First-principles data

With r2SCAN meta-GGA, we obtain for an O atom (bonded to 1 In, 1 Ga and 1 Zn; 2.79 Å from the defect) at an O vacancy holding one H (charge +1; as H on metal; the missing O was bonded to 1 In, 1 Ga and 2 Zn; nearest metals Ga at 1.9 Å, Zn at 2.1 Å, Zn at 2.5 Å, In at 2.6 Å and Ga at 3.5 Å) in amorphous InGaZnO4 (cooled at 3 K/ps) (remark: not checked against measurements; a learned potential made the glass; without the cell's charged background, about 0.2 eV higher per unit of positive charge; with the core hole its sign may differ) an O 1s BE shift (initial state only) vs. mean O BE of the defect-free film of -0.43 eV and an initial-state O 1s core-level shift (CLS) from the same atom's binding energy in the pristine structure of -0.14 eV.